[r2SCAN with HSE06 band edges] dihafnium silicide–germanium(111) interface: n-type Schottky barrier = 0.60 eV, p-type Schottky barrier = 0.05 eV
[r2SCAN+rVV10] 1L-InSe supported on rhenium(10-10) (remark: the sheet didn't stay whole): unrelaxed W_sep = 3.772 J m⁻², sheet-to-surface distance = 1.906 Å, WF of the contact = 4.812 eV, vacuum level (VL) shift due to the added sheet = 0.335 eV
[r2SCAN+rVV10] cubic strontium zirconate (110) grown on zinc selenide (110): work of separation per unit area = 1.13 J m⁻², minimum interfacial distance = 1.93 Å, interface dipole barrier = -0.84 eV
[HSE06 + spin-orbit coupling] gallium arsenide/In0.4375Al0.5625As0.5P0.5 heterojunction on GaAs(001): conduction-band offset (second layer minus the first layer) = 0.198 eV, valence-band offset (first layer minus the second layer) = 0.440 eV, computed band gap of the first layer = 1.304 eV, computed band gap of the second layer = 1.943 eV